{"formula": "reaction CH3CH2CH2CH3* → CH3CH2CH2CH2* + H* on Si-terminated ZrSi2(021) (axes c < a < b)", "xc": "optB88-vdW//rev-vdW-DF2", "remark": "not checked against measurements", "surface reaction energy ΔE, each adsorbate in its own cell [eV]": -0.69}
{"formula": "gaseous TaCl4Br", "case": "name: bromotetrachlorotantalum", "xc": "ωB97X-D3(BJ)", "shortest distance from the central tantalum atom to a ligand chlorine atom [Å]": 2.268, "maximum centre-to-ligand Ta–Cl distance [Å]": 2.311, "d(Ta–Br) [Å]": 2.415, "smallest ∠(Br–Ta–Cl) [degrees]": 90, "θ_max(Br–Ta–Cl) [degrees]": 120, "minimum bond angle θ(Cl–Ta–Cl) [degrees]": 90}
{"formula": "cubic Rh", "sg": "Fm3̄m", "case": "decohesion at a (111) layer of interstitial nitrogen atoms, 4.0 N per nm² or 1 per 4 primitive cells of the plane, neutral cell, cut between atomic planes 2.19 Å apart, with N on the relaxed surface after cleaving", "xc": "r2SCAN", "E_vac − E_F (of the face with N) [eV]": 5.63}
{"formula": "neutral H atom interacting with a neutral Zr atom in vacuum", "case": "lowest electronic state found, spin-unrestricted", "xc": "scalar-relativistic ωB97M-V", "remark": "unlike r2SCAN's", "net unpaired electron count at an internuclear distance of 0.35 Å": 3, "net unpaired electron count at an internuclear distance of 0.4 Å": 3, "net unpaired electron count at an internuclear distance of 0.6 Å": 1, "net unpaired electron count at an internuclear distance of 0.7 Å": 1, "net unpaired electron count at an internuclear distance of 1.2 Å": 1, "net unpaired electron count at an internuclear distance of 1.3 Å": 1}
{"formula": "the gas-phase dissociation Si(OMe)3(OAc) → Si(OMe)3 + OAc", "xc": "ωB97M-V//ωB97X-D3(BJ)", "remark": "not checked against measurements", "0 K bond dissociation energy [eV]": 5.55}
{"formula": "tetragonal Cu₄TlS₃", "sg": "P4/mmm", "case": "r2SCAN structure", "xc": "r2SCAN with spin–orbit coupling + Boltzmann transport with a constant mean free path", "remark": "not checked against measurements", "Δρ_⊥/ρ_0 (orbital, averaged over three axes, Bλ = 100 T·nm) [%]": 1.3, "Δρ_⊥/ρ_0 (orbital, averaged over three axes, Bλ = 1000 T·nm) [%]": 51, "longitudinal orbital magnetoresistance Δρ/ρ at Bℓ = 100 T nm, averaged over three axes [%]": 0.54, "longitudinal orbital magnetoresistance Δρ/ρ at Bℓ = 1000 T nm, averaged over three axes [%]": 14}
{"formula": "amorphous In-Ga-Zn oxide (In:Ga:Zn = 2:2:1)", "case": "random O atom, defect-free", "xc": "r2SCAN with a full core hole", "remark": "such values missed their lab check; a learned potential made the glass", "onset energy of oxygen K-shell absorption (0.25 Mb crossing, 1 eV spectral broadening, calibrated with the measured ZnO peak, average of the 4 atoms with bonds to 1 In and 2 Ga) [eV]": 532.38, "arithmetic mean of the oxygen K-edge onsets of the 6 sites with bonds to 1 indium, 1 gallium and 1 zinc atoms (defined at 0.25 Mb, 1 eV spectral broadening, energy axis calibrated with the measured ZnO peak) [eV]": 531.72, "O K-edge NEXAFS centroid position (528 to 548 eV, broadened by 1 eV, energy axis calibrated on the experimental ZnO peak, mean of 32 absorbing sites) [eV]": 538.44, "lowest O K-edge XAS centroid among 32 sites (528–548 eV window, 1 eV broadening, aligned to the experimental peak of ZnO) [eV]": 537.93, "O K-edge absorption centroid (528–548 eV, 1 eV broadening, calibrated to the measured ZnO peak, maximum over 32 sites) [eV]": 538.83, "1-standard-deviation spread in the center of gravity of the O K-edge absorption spectrum over 32 sites [eV]": 0.24}
{"formula": "vacancy-compensated Be-doped Pca2₁ ZrO₂, Be on 6.25% of cation sites and vacancies on 3.12% of O sites", "case": "stress-free, one quasi-random Zr30Be2O62 cell", "xc": "r2SCAN", "remark": "not checked against measurements", "computed band gap E_g (counting any defect levels) [eV]": 4.04}
{"formula": "reactant complex for HfCl₄ + SiH₃NHSiH₃ → Hf(N(SiH₃)₂)Cl₃ + HCl in the gas phase", "case": "singlet; second reactant: a molecular model of an imide bridge; surface modeled: silicon nitride", "xc": "PW6B95-D3(BJ)//ωB97X-D3(BJ)", "remark": "not checked against measurements", "ΔH_298 with respect to the isolated reactants [kJ/mol]": -63.3}
{"formula": "InGaZnO4", "sg": "P2/m", "case": "W on In's site, with its cations ordered, on the In site with 6 O neighbours at a mean 2.19 Å, net spin 0 μB at charge +3 and 1 μB at charge +2", "xc": "r2SCAN", "remark": "such values missed their lab check", "relaxation energy in charge state +3, from the equilibrium geometry of charge state +2 [eV]": 0.94, "mean number of phonons emitted (Huang–Rhys factor) on relaxing in charge state +3 from the charge +2 geometry": 45, "effective phonon energy at charge +3, +3/+2 configuration coordinate [meV]": 17, "effective phonon energy at charge +2, +3/+2 configuration coordinate [meV]": 16}
{"formula": "C dangling bond with three Si back bonds near the interface of SiO₂ on 4H-SiC{0001} polar faces", "case": "0.8 Å into the 4H-SiC from interface 2, the C face, (000-1), of 4H-SiC against SiO2, total charge +1, reaction: C-H → bare C + H in a nearby bond", "xc": "HISS + transition-state theory with a kT/h prefactor", "remark": "one path at one site in one model; the same calculation in HSE06 missed its lab check", "log10(k_rev/s⁻¹) with zero-point energy correction at 125 °C": 1.5, "log10(k_rev/s⁻¹) with zero-point energy correction at 400 °C": 6.4}
{"formula": "the gas-phase ion-pair formation e⁻ + AlH3(NH3) → AlH2(NH3)⁺ + H⁻ + e⁻", "xc": "ωB97M-V//ωB97X-D3(BJ)", "remark": "not checked against measurements", "thermodynamic energy threshold E_thr at 0 K [eV]": 8.44}
{"formula": "ionizing electron collision that splits a free ZrS molecule to give S + Zr⁺ + 2e", "xc": "B2GP-PLYP-D3(BJ)//ωB97X-D3(BJ)", "remark": "not checked against measurements; a ground state's spin is unsure; an atom's spin-orbit lowering may be too small", "thermodynamic energy threshold E_thr at 0 K [eV]": 12.17}
{"formula": "W(110) (clean) vs. a-SiO₂ (4.1 OH nm⁻²)", "case": "initial uptake of methoxo(methyl)bis(methylcyclopentadienyl)hafnium after the inhibitor 3-hexyne (100 Pa; a full layer wherever it stays), precursor at 10 Pa", "xc": "transition-state theory on r2SCAN+rVV10 (no better than guessing on published processes)", "remark": "this method missed its lab check on sticking probabilities; first steps on ideal surfaces, not a film's selectivity; one patch of a glass that a learned potential made; the reference surface relaxed to a lower form; the slab has a lower form; this approach missed its lab check on selectivity; uptake on W(110) is rough", "decadic logarithm of the uptake rate ratio r(W(110))/r(SiO₂) at 150 °C": -21.0, "decadic logarithm of the uptake rate ratio r(W(110))/r(SiO₂) at 250 °C": -17.8, "decadic logarithm of the uptake rate ratio r(W(110))/r(SiO₂) at 350 °C": -15.1}
{"formula": "EtSH adsorbed on fluorinated β-Ga2O3(010), with 2.9 terminal F and 8.7 bridging F per nm²", "case": "coverage 0.73 per nm², intact", "xc": "ωB97M-V//r2SCAN+rVV10", "remark": "not checked against measurements; the surface is metastable, as it has a lower form; a bond of the surface opens", "electronic adsorption energy ΔE_ads, exothermic negative [eV]": -1.60}
{"formula": "bare W(110)", "case": "reaction [CH3S]* + Hf(NMe2)4 → NMe2* + [CH3S]Hf(NMe2)3 (Hf(NMe2)4 = tetrakis(dimethylamido)hafnium) at a full inhibitor layer of methanethiol (bound by MeSH → CH3S* + ½ H2; 8.1 per nm²), 1.48 nm² cell, gas at 10 Pa", "xc": "transition-state theory on rev-vdW-DF2//r2SCAN+rVV10", "remark": "not checked against measurements; from a constrained structure, not a true saddle; the final products' energy is unknown; with estimated vibrations", "log10 of net reaction events per site per second at 150 °C, disregarding competing reactions": -62.9, "log10 of net reaction events per site per second at 250 °C, disregarding competing reactions": -52.2, "log10 of net reaction events per site per second at 350 °C, disregarding competing reactions": -44.9}